Simulation summary

bare InAs(110), etch step SF4(g) → 2 F (each on 1 In) + SF2 (on 1 As) (SF4 breaking its S-F bond), 1.57 nm² cell; transition-state theory on HSE06-D3(BJ)//r2SCAN+rVV10 (remark: not checked against measurements; the saddle may be that of another motion); log10(rate/s⁻¹) per free site, from the gas at 1 Torr and 250 °C 4.4; log10(rate/s⁻¹) per free site, from the gas at 1 Torr and 600 °C 3.2; log10 of the rate constant of crossing the barrier in s⁻¹ from the start of the path, 25 °C 9.2; log10 of the rate constant of crossing the barrier in s⁻¹ from the start of the path, 250 °C 10.5; log10 of the rate constant of crossing the barrier in s⁻¹ from the start of the path, 600 °C 11.2
Re(0001) clean surface, reaction SiH2Cl2 → SiH2Cl* + Cl* (dissociative adsorption), surface supercell of 1.05 nm²; transition-state theory on r2SCAN+rVV10 (remark: this method missed its lab check on barriers; a lower path may exist); log10 of the rate constant in s⁻¹ from the adsorbed state at 100 °C 8.2; log10 of the rate constant in s⁻¹ from the adsorbed state at 200 °C 9.3; log10 of the rate constant in s⁻¹ from the adsorbed state at 300 °C 9.9; log10 of the rate constant in s⁻¹ from the adsorbed state at 400 °C 10.4
Ni on Si's site near the interface of pseudomorphic Si0.75Ge0.25 on Si(001), 2.1 Å into the Si0.75Ge0.25 from interface 1, at a site bonded to 4 Si; DFT-r2SCAN (remark: one site in one model; one charge is only metastable); energy of the +1/0 transition level relative to the valence-band edge of Si<sub>0.75</sub>Ge<sub>0.25</sub> -0.16 eV; energy of the -1/-2 transition level relative to the valence-band edge of Si<sub>0.75</sub>Ge<sub>0.25</sub> 0.63 eV
amorphous In-Ga-Zn-O (In:Ga:Zn = 10:1:1), O atom (bonded to 2 In and 1 Ga; 3.16 Å from the defect) at an O vacancy with one H 2.7 Å away (charge -1; as H on metal; the missing O was bonded to 3 In; the metals nearest to the vacant site are Ga at 1.6 Å, In at 2.1 Å, In at 2.1 Å, In at 2.2 Å and In at 3.9 Å); LAK on r2SCAN geometries (remark: such values missed their lab check; a learned potential made the glass; it may ionize in a larger cell; metals trap two of the electrons, and in HSE06 such forms are almost never as stable as charge +1); ¹⁷O quadrupole coupling constant (C_Q) 6.00 MHz